clean NiSi(010) (Pnma setting, b the shortest axis), surface Si atom (bonded to 3 Ni, and to O and Ru of the adsorbate; 0.2 Å above the adsorbate-free surface's top heavy atom) beside reacted RuO4 (split into O3Ru (on Ni and Si) and O (on Si)), adsorbate coverage of 0.89 per nm² | PBEsol ΔSCF on r2SCAN+rVV10 geometries (remark: its lab check passed, but had no case like this; the thin slab distorts; the surface is metastable, as it has a lower form; other products may be lower) | Si 2p3/2 binding energy (referenced to the Fermi level, calibrated to one measured line) 100.24 eV | Si 2p3/2 binding energy shift relative to the substrate peak 0.47 eV
adsorbate-free (111) surface of CoSi2 with Si/Co/Si as its top three atomic layers, surface Si atom (bonded to 3 Co and 2 Si, and to Cl of the adsorbate; level with the adsorbate-free surface's top heavy atom) beside reacted SiMeCl3 (split into CH3Cl2Si (on Co and Si) and Cl (on Co and Si)), adsorbate coverage of 0.91 per nm² | r2SCAN ΔSCF on r2SCAN+rVV10 geometries (remark: its lab check passed, but had no case like this; other products may be lower) | Si 2p3/2 binding energy (referenced to the Fermi level, calibrated to one measured line) 99.58 eV | Si 2p3/2 binding energy shift relative to the substrate peak 0.19 eV | Si 2p3/2 CLS in the initial-state approximation, relative to the substrate peak 0.32 eV | final-state contribution to the Si 2p3/2 core-level shift relative to the substrate peak -0.13 eV